MACE-MPA-0+D3(BJ) (machine-learned potential) gives a neutral Pd vacancy in LiLuPdGe [F-43m] (32-atom cell, from the pure elements) a formation enthalpy of 1.93 eV. r2SCAN meta-GGA gives Mo substituting for As in Co2AsO4Cl [P21/m] (1 in 4) a cell parameter a of 4.960 Å, a lattice parameter b of 6.671 Å, a unit-cell parameter c of 6.872 Å, an average nearest-neighbor distance at the 4-coordinate dopant site of 1.801 Å and a volumetric strain based on volume per atom of 2.126 %. r²SCAN+rVV10 gives MnAu6Ag2 [C2/m] an electronic DOS in a window of about ±0.2 eV centered on the Fermi energy of 0.269 states/eV per atom, a spin polarization near the Fermi level of -2.18 % and a maximum local spin moment of 4.418 μB. HSEsol predicts that Cr3Mn4 [I4/mmm] has a theoretical band gap of 0.00 eV. r²SCAN+rVV10+SOC gives an As_Te center (site 5 of 7) in MgCd5HgTe7 [P1] (1 in 14) (remark: doubtful: it includes the strain energy of another functional's geometry) a substitution energy E_sub of 1.42 eV. r²SCAN+SOC predicts that a neutral Pt vacancy (site 4 of 4) in NbPt9Zn2 [P4/mmm] (24-atom cell) has an electronic DOS in a window of about ±0.4 eV centered on the Fermi energy of 0.617 states/eV per atom. r2SCAN meta-GGA gives the (100) surface of BaAuAl2Ge [I4mm] (11.1 Å film) an electronic DOS in a window of about ±0.2 eV centered on the Fermi energy of 0.385 states/eV per atom. r2SCAN meta-GGA gives a V_C[0] center (site 2 of 2) in Hf7C3 [R-3m] (30-atom cell) a mean outward NN displacement Δr around the defect of 0.058 Å and a max. displacement of host atoms of 0.060 Å.